Task: estimate the G0W0@r2SCAN (with r2SCAN's spin-orbit coupling added) result for the zinc beryllium oxide Zn2BeO3 in Imm2.
Answer: calculated E_g,dir − E_g (G0W0+SOC) 0.00 eV